Calculated properties

[LAK on r2SCAN geometries] amorphous InGaZnO4 (cooled at 3 K/ps), O atom (bonded to 1 In, 2 Ga and 1 Zn; to 1 In, 1 Ga and 1 Zn without the defect; 3.60 Å from the defect) at an O vacancy holding one H (charge -1; as H on metal; the missing O was bonded to 1 In, 1 Ga and 2 Zn; nearest metals Zn at 1.6 Å, Zn at 1.9 Å, Ga at 2.2 Å, In at 2.6 Å and Ga at 3.0 Å) (remark: such values missed their lab check; a learned potential made the glass; metals trap two of the electrons, and in HSE06 such forms are almost never as stable as charge +1): ¹⁷O quadrupolar coupling constant C_Q = -2.01 MHz